Relaxed structures from a DFT study of these cases:
- H2 adsorbed on amorphous Al2O3 with 7.2 OH per nm², carrying the product of O-H* + RuCp2 → O-Ru(C5H5)* + CpH
- the reaction Ru(C5H5)* + H2 → RuH(C5H5)* + H* (with that H on an atom that held the fragment) on amorphous Al2O3 with 7.2 OH per nm², carrying the product of O-H* + RuCp2 → O-Ru(C5H5)* + CpH
- the reaction Ru(C5H5)* + H2 → RuH* + CpH on amorphous Al2O3 with 7.2 OH per nm², carrying the product of O-H* + RuCp2 → O-Ru(C5H5)* + CpH

They can include metastable forms and reference structures, such as a clean host or a free molecule. Learned potentials proposed many of the starting structures, and made any amorphous part.

A slab (Al36H14O61Ru), relaxed in r2SCAN+rVV10 with the first 52 atoms held:
112
Lattice="10.3634 0 0 -0.0736 10.699 0 0 0 27.5" pbc="T T F"
H 0.559 4.656 6
H 9.607 0.713 6.198
H 5.632 10.403 6.731
O 0.467 5.129 6.828
O 9.748 10.666 6.761
H 9.216 6.821 7.071
O 5.081 10.394 7.52
H 5.85 3.325 7.611
H 1.074 0.032 7.696
O 8.667 6.339 7.703
O 9.895 2.857 7.856
O 7.309 9.059 7.923
O 7.394 1.112 8.008
O 5.21 2.731 8.013
O 2.407 3.369 8.13
Al 9.449 4.684 8.081
Al 1.776 5.05 8.104
O 2.843 6.349 8.106
Al 8.641 10.293 8.097
O 1.708 0.529 8.281
Al 1.059 2.227 8.485
Al 5.694 1.061 8.626
O 7.882 4.029 8.639
O 9.609 8.793 8.656
Al 8.473 2.212 8.85
Al 5.698 9.097 8.78
Al 8.071 7.672 8.858
O 3.776 9.044 9.201
Al 3.864 3.176 9.336
O 0.419 4.942 9.326
O 9.387 0.712 9.424
Al 3.141 7.388 9.432
O 4.031 1.361 9.509
O 6.329 7.542 9.528
Al 2.936 10.63 9.5
O 5.972 10.427 9.972
Al 6.879 4.149 10.114
O 0.801 2.328 10.245
O 5.134 4.168 10.174
Al 10.305 8.272 10.16
O 1.593 7.613 10.329
O 9.011 7.104 10.36
O 7.605 2.534 10.503
O 2.728 4.054 10.619
Al 0.226 0.58 10.739
O 4.096 6.629 10.674
Al 0.954 4.024 10.782
O 1.936 10.629 10.955
O 7.274 5.504 11.122
Al 5.875 6.843 11.183
O 9.971 9.604 11.252
Al 4.009 4.947 11.604
Al 5.885 10.114 11.634
Al 8.895 5.936 11.703
O 10.054 4.562 11.942
Al 8.01 1.816 12.089
Al 1.991 7.266 12.086
O 9.729 1.313 12.209
O 6.379 8.456 12.205
O 4.391 10.541 12.485
O 6.859 0.562 12.59
O 2.49 5.65 12.58
O 5.233 5.967 12.624
O 4.533 3.534 12.739
O 0.269 7.417 12.659
Al 2.557 10.401 12.686
Al 10.114 9.123 12.898
O 2.727 8.545 13.062
O 7.62 3.13 13.16
O 2.344 1.417 13.332
O 8.621 5.923 13.519
O 0.879 10.243 13.534
Al 0.397 1.226 13.713
Al 3.483 2.614 13.817
Al 6.021 3.399 13.75
Al 9.694 4.36 13.816
Al 7.085 8.527 13.889
Al 5.391 0.225 14.005
O 8.833 8.626 13.966
O 0.385 2.958 14.178
Al 2.286 5.37 14.332
Al 5.129 6.189 14.328
O 5.086 1.928 14.525
O 0.564 5.523 14.549
Al 9.965 7.039 14.468
H 1.254 3.261 14.603
O 2.715 3.778 14.823
O 6.501 7.171 14.812
O 6.671 10.025 14.811
O 9.432 0.986 14.948
O 6.049 4.756 14.888
O 3.492 6.61 14.882
Al 2.838 8.362 14.944
O 3.948 9.982 14.884
Al 7.651 5.626 15.098
O 0.968 8.068 15.176
O 8.648 4.101 15.334
Al 8.129 10.649 15.696
O 8.863 6.719 15.944
H 3.965 10.052 15.859
Al 9.049 2.491 15.998
H 0.722 8.557 15.973
H 8.611 7.572 16.36
O 7.662 1.439 16.571
Ru 5.713 1.719 16.604
O 3.017 8.703 16.679
O 8.686 9.351 16.723
H 5.593 3.24 16.849
O 10.243 2.563 17.224
H 2.853 8.027 17.334
H 0.263 3.399 17.481
H 8.847 9.571 17.643

A slab (Al36H14O61Ru), relaxed in r2SCAN+rVV10 with the first 52 atoms held:
112
Lattice="10.3634 0 0 -0.0736 10.699 0 0 0 27.5" pbc="T T F"
H 0.559 4.656 6
H 9.607 0.713 6.198
H 5.632 10.403 6.731
O 0.467 5.129 6.828
O 9.748 10.666 6.761
H 9.216 6.821 7.071
O 5.081 10.394 7.52
H 5.85 3.325 7.611
H 1.074 0.032 7.696
O 8.667 6.339 7.703
O 9.895 2.857 7.856
O 7.309 9.059 7.923
O 7.394 1.112 8.008
O 5.21 2.731 8.013
O 2.407 3.369 8.13
Al 9.449 4.684 8.081
Al 1.776 5.05 8.104
O 2.843 6.349 8.106
Al 8.641 10.293 8.097
O 1.708 0.529 8.281
Al 1.059 2.227 8.485
Al 5.694 1.061 8.626
O 7.882 4.029 8.639
O 9.609 8.793 8.656
Al 8.473 2.212 8.85
Al 5.698 9.097 8.78
Al 8.071 7.672 8.858
O 3.776 9.044 9.201
Al 3.864 3.176 9.336
O 0.419 4.942 9.326
O 9.387 0.712 9.424
Al 3.141 7.388 9.432
O 4.031 1.361 9.509
O 6.329 7.542 9.528
Al 2.936 10.63 9.5
O 5.972 10.427 9.972
Al 6.879 4.149 10.114
O 0.801 2.328 10.245
O 5.134 4.168 10.174
Al 10.305 8.272 10.16
O 1.593 7.613 10.329
O 9.011 7.104 10.36
O 7.605 2.534 10.503
O 2.728 4.054 10.619
Al 0.226 0.58 10.739
O 4.096 6.629 10.674
Al 0.954 4.024 10.782
O 1.936 10.629 10.955
O 7.274 5.504 11.122
Al 5.875 6.843 11.183
O 9.971 9.604 11.252
Al 4.009 4.947 11.604
Al 5.887 10.121 11.645
Al 8.89 5.942 11.704
O 10.062 4.575 11.94
Al 8.023 1.812 12.076
Al 1.983 7.273 12.09
O 9.736 1.317 12.211
O 6.358 8.438 12.207
O 4.379 10.517 12.5
O 6.882 0.567 12.567
O 2.496 5.66 12.581
O 5.249 5.935 12.636
O 4.511 3.524 12.714
O 0.267 7.43 12.662
Al 2.532 10.402 12.698
Al 10.083 9.131 12.899
O 7.636 3.153 13.121
O 2.712 8.545 13.08
O 2.324 1.413 13.34
O 8.62 5.934 13.516
O 0.845 10.246 13.553
Al 0.354 1.223 13.742
Al 6.014 3.304 13.66
Al 3.48 2.597 13.82
Al 9.721 4.379 13.797
Al 7.062 8.496 13.891
O 8.806 8.598 13.947
Al 5.297 0.202 14.049
O 0.392 2.962 14.184
Al 2.283 5.369 14.329
Al 5.105 6.147 14.333
O 5.064 1.903 14.481
O 0.569 5.542 14.542
Al 9.958 7.056 14.46
H 1.249 3.251 14.624
O 2.752 3.793 14.828
O 6.496 7.098 14.811
O 6.581 9.983 14.768
O 6.02 4.652 14.927
O 3.493 6.601 14.893
O 3.845 10.008 14.925
O 9.34 1.03 14.96
Al 2.819 8.357 14.96
Al 7.676 5.63 15.117
O 0.961 8.073 15.187
O 8.694 4.156 15.299
Al 7.984 0.102 15.675
H 3.847 10.088 15.898
Al 8.957 2.544 15.988
O 8.861 6.762 15.954
H 0.771 8.462 16.05
O 7.386 1.679 16.336
Ru 5.986 3.092 16.357
H 8.559 7.602 16.352
O 2.997 8.646 16.707
O 8.407 9.543 16.768
O 10.089 2.491 17.266
H 2.945 7.937 17.345
H 6.744 3.985 17.414
H 8.846 9.795 17.583
H 10.286 3.258 17.8

A slab (Al36H14O61Ru, net moment 2 μB), relaxed in r2SCAN+rVV10 with the first 52 atoms held:
112
Lattice="10.3634 0 0 -0.0736 10.699 0 0 0 27.5" pbc="T T F"
H 0.559 4.656 6
H 9.607 0.713 6.198
H 5.632 10.403 6.731
O 0.467 5.129 6.828
O 9.748 10.666 6.761
H 9.216 6.821 7.071
O 5.081 10.394 7.52
H 5.85 3.325 7.611
H 1.074 0.032 7.696
O 8.667 6.339 7.703
O 9.895 2.857 7.856
O 7.309 9.059 7.923
O 7.394 1.112 8.008
O 5.21 2.731 8.013
O 2.407 3.369 8.13
Al 9.449 4.684 8.081
Al 1.776 5.05 8.104
O 2.843 6.349 8.106
Al 8.641 10.293 8.097
O 1.708 0.529 8.281
Al 1.059 2.227 8.485
Al 5.694 1.061 8.626
O 7.882 4.029 8.639
O 9.609 8.793 8.656
Al 8.473 2.212 8.85
Al 5.698 9.097 8.78
Al 8.071 7.672 8.858
O 3.776 9.044 9.201
Al 3.864 3.176 9.336
O 0.419 4.942 9.326
O 9.387 0.712 9.424
Al 3.141 7.388 9.432
O 4.031 1.361 9.509
O 6.329 7.542 9.528
Al 2.936 10.63 9.5
O 5.972 10.427 9.972
Al 6.879 4.149 10.114
O 0.801 2.328 10.245
O 5.134 4.168 10.174
Al 10.305 8.272 10.16
O 1.593 7.613 10.329
O 9.011 7.104 10.36
O 7.605 2.534 10.503
O 2.728 4.054 10.619
Al 0.226 0.58 10.739
O 4.096 6.629 10.674
Al 0.954 4.024 10.782
O 1.936 10.629 10.955
O 7.274 5.504 11.122
Al 5.875 6.843 11.183
O 9.971 9.604 11.252
Al 4.009 4.947 11.604
Al 5.89 10.13 11.646
Al 8.894 5.941 11.707
O 10.049 4.557 11.937
Al 8.034 1.817 12.075
Al 1.984 7.266 12.085
O 9.744 1.313 12.217
O 6.361 8.451 12.211
O 4.393 10.54 12.508
O 6.879 0.584 12.574
O 2.488 5.652 12.578
O 5.243 5.944 12.63
O 0.258 7.402 12.649
O 4.515 3.52 12.709
Al 2.552 10.401 12.693
Al 10.096 9.112 12.898
O 7.666 3.18 13.111
O 2.721 8.54 13.067
O 2.335 1.41 13.356
O 8.593 5.903 13.526
O 0.869 10.225 13.537
Al 6.028 3.352 13.647
Al 0.384 1.2 13.739
Al 3.499 2.596 13.836
Al 9.645 4.328 13.792
Al 7.067 8.51 13.897
O 8.814 8.578 13.944
Al 5.351 0.229 14.051
O 0.345 2.935 14.219
Al 2.254 5.358 14.325
Al 5.088 6.182 14.325
O 5.118 1.935 14.505
O 0.53 5.496 14.532
Al 9.944 7.021 14.456
H 1.214 3.247 14.629
O 2.719 3.779 14.814
O 6.481 7.128 14.816
O 6.634 10.007 14.787
O 5.983 4.703 14.898
O 3.464 6.602 14.884
Al 2.811 8.361 14.948
O 3.898 9.998 14.914
O 9.405 0.951 14.97
Al 7.645 5.63 15.129
O 0.948 8.047 15.168
O 8.622 4.087 15.341
Al 8.078 0.021 15.734
H 3.893 10.067 15.887
Al 9.1 2.469 16.005
O 8.852 6.729 15.952
H 0.715 8.509 15.984
Ru 6.278 3.08 16.343
H 8.582 7.584 16.356
O 7.587 1.549 16.522
O 2.98 8.678 16.687
O 8.529 9.394 16.744
O 10.328 2.525 17.19
H 2.836 7.992 17.337
H 6.957 3.963 17.467
H 0.183 3.329 17.657
H 8.745 9.592 17.657
